First-principles data

PuRb4O5 (I4, #79)
functional: r2SCAN shifted to the HSE06 gap
refractive index perpendicular to the c axis at 589 nm: 1.86
refractive index n in the crystallographic c direction at λ = 589 nm: 1.77

Aurivillius-phase strontium bismuth tantalate (Cmc21, #36)
functional: r²SCAN
conduction-band effective mass along c: 0.36 m_0
electron effective mass along the b axis: 0.39 m_0

La8Ge5Bi (I-4, #82)
functional: r²SCAN
ρ × λ (worst axis): 103 ×10⁻¹⁶ Ω m²

FeCaF5 (C2/c, #15)
functional: r2SCAN+U
elastic stiffness C11: 185 GPa
elastic stiffness C12: 21.5 GPa
elastic stiffness C13: 60.4 GPa
elastic stiffness C22: 143 GPa
elastic stiffness C23: 51.7 GPa
elastic stiffness C33: 122 GPa